Calculated properties

Ba3Hf2MnO9 (space group P-3m1), neutral H interstitial, 30-atom cell; DFT-r2SCAN; total spin magnetic moment of the cell 7 μB; largest on-site spin moment 3.385 μB
orthorhombic K2TlBr3 (010) surface (space group Immm), thickness t = 9.8 Å; TASK; conduction band minimum below the vacuum level 0.49 eV